Calculated properties

compound & space group & system & theory & result \\
\hline
GeSiO$_4$ & P321, no. 150 & at 6 GPa & vdW-DF-cx & harmonic mean of the directional hole effective masses 1.944 mₑ \\
BiSBr & - & sheet & HSE06 & CBM depth below vacuum 4.86 eV \\